monoclinic Au-Ag-Sn compound AuAg<sub>3</sub>Sn<sub>4</sub> (space group C2/m) by PBE → average of the 8 shortest interatomic distances from the Ag site 2.904 Å
monoclinic Au-In-Ag compound Au<sub>3</sub>In<sub>2</sub>Ag (space group C2/m) by PBEsol → average of the 8 shortest interatomic distances from the Ag site 2.988 Å
tetragonal silver gold fluoride (AgAuF<sub>4</sub>) (space group I4/mcm), lattice fixed to that of NaAuF<sub>4</sub> by PBE → average of the 8 shortest interatomic distances from the Ag site 2.509 Å